crystal, symmetry, functional, calculated least direct gap [eV]
rhombohedral Li6MgHfO6, No. 146, HSE, 6.85